DFT results

SiSO (I212121)
functional: BLYP
remark: doubtful: it includes the strain energy of another functional's geometry
excess enthalpy over a mechanical mixture of I-42d SiS$_2$ and I-42d SiO$_2$: 97.86 meV per atom